{"compound": "La2TaSbO8", "space_group": "Cm", "method": "DFT (PBEsol)", "electron effective mass m* [m₀]": 1.47}
{"compound": "Ti4Pt3NiGe4", "space_group": "R3m", "method": "SCAN", "volume per atom [Å³/atom]": 16.5}